Simulation summary

Formula; Symmetry; System; Theory; Remark; Energy relative to the unstrained cell [meV/atom]
SrTaNb2O6; Amm2; -2% biaxial strain in the (100) plane; DFT-LDA; doubtful; 11.97